Crystal, Space group, Case, Theory, Formation enthalpy [eV per atom]
Re6Mn23, Fmm2, -, r2SCAN, 0.04
tetragonal Ga2 Os1, "I4/mmm, No. 139", -, r²SCAN+rVV10, -0.19
CuSiS, P-3m1, no spin, r2SCAN, -0.24
monoclinic Ir1 O4 Sn1, "P2/m, No. 10", -, r²SCAN+rVV10, -1.44
Bi2PtO6, P212121, no spin, r²SCAN+rVV10, -1.01
Zr8Cu15, P21, no spin, r2SCAN, -0.10
orthorhombic Sb2 Sn2 Zn1, "F222, No. 22", -, r²SCAN+rVV10, -0.06
ScTaN2, P63/mmc, -, r2SCAN, -1.87
monoclinic B1 Ga1 O5 Si1, "P21/c, No. 14", -, r2SCAN, -2.52
monoclinic Ca1 In2 O2, "Cm, No. 8", -, r2SCAN, -1.87
Sr2TaP2, Pmc21, -, r2SCAN, -1.03
tetragonal Cu1 Sn1 W2, "P4/nmm, No. 129", -, r2SCAN, 0.18
orthorhombic Co2 Mg1 O3, "Immm, No. 71", -, r²SCAN+U, -1.84
GdZrO4, P-1, -, r2SCAN, -3.38
monoclinic N2 O7 Pt1, "P21/c, No. 14", -, r²SCAN+rVV10, -0.30
cubic Fe7 Ir1 Nb8 Sb8, "F-43m, No. 216", -, r2SCAN, -0.28
Rb2PbAc6SnTe6, Fm-3m, -, r²SCAN+rVV10, -1.53
orthorhombic C2 O6 Zr1, "Pbcn, No. 60", -, r²SCAN+rVV10, -2.15
tetragonal Al1 Bi3 Cu3 In1, "P4/nmm, No. 129", -, r²SCAN+rVV10, 0.07
monoclinic Ba3 C1 S1, "C2, No. 5", -, r2SCAN, -1.00
Y2ZnRuO6, P21/m, -, r2SCAN, -2.60
hexagonal Na1 O2 Ta1, "P63/mmc, No. 194", -, r2SCAN, -2.44
tetragonal Au1 Ga1 Ti2, "I4/mmm, No. 139", -, r2SCAN, -0.52
trigonal C1 O2 Ti4, "P-3m1, No. 164", -, r²SCAN+rVV10, -1.85